Calculated properties

We ran r2SCAN on an In atom (bonded to 6 O; 3.00 Å from the defect) at interstitial H (charge -1; as a hydroxyl; nearest metals In at 2.5 Å, In at 2.6 Å, In at 2.7 Å, In at 2.9 Å and In at 3.0 Å) in In2O3 in the amorphous phase (remark: such values missed their lab check, which had only other elements; a learned potential made the glass; it may ionize in a larger cell; metals trap two of the electrons, and in HSE06 such forms are almost never as stable as charge +1) and found that its ¹¹⁵In NMR quadrupolar coupling parameter C_Q is 193 MHz and its asymmetry parameter of the nuclear quadrupole interaction is 0.74. We ran r2SCAN+rVV10 on rescaled r2SCAN geometries on B migration by the interstitial mechanism in Mo3Si (Pm-3n) (remark: not checked against measurements) and found that its classical energy barrier to three-dimensional migration (no ZPE) is 0.38 eV and its ZPE-corrected 3D migration barrier (ZPE from r2SCAN) is 0.34 eV. We ran optB86b-vdW on a bilayer of SnSSe (S-Sn-Se from the bottom) on HfSe2 sliding from AbC AcB to AbC BaC stacking (sites lettered from the bottom, anions in capitals, strained to a common lattice) (remark: not checked against measurements; rough, as the gap is nearly or fully closed; sensitive to the choice of valence shells) and found that its interlayer binding energy per area in AbC AcB stacking is 20.78 meV Å⁻², its interlayer sliding energy barrier Eb from AbC AcB stacking order is 19.74 meV per unit cell, its ΔEb/A for sliding out of AbC AcB stacking is 1.630 meV Å⁻², its interlayer sliding energy barrier Eb from AbC BaC stacking order is 11.76 meV per unit cell and its ideal interlayer shear strength for sliding from AbC AcB stacking is 364 MPa. We ran DD-PBE0 on HSE06 geometries on Sr on Hf's site next to W on Hf's site in HfZrO4 (Pc) (polar orthorhombic phase, Hf and Zr in alternate (001) planes, charge -2, spin 1, about C1 symmetry, nucleus: Sr with 8 O at 2.26 to 3.02 Å, part of the defect, 3.71 Å from the atom with the most spin) (remark: the isotropic part lacks core polarization) and found that its isotropic HFC of ⁸⁷Sr is -0.23 MHz and its dipolar hyperfine coupling constant T of ⁸⁷Sr (A∥ = a_iso + 2T) is -0.14 MHz.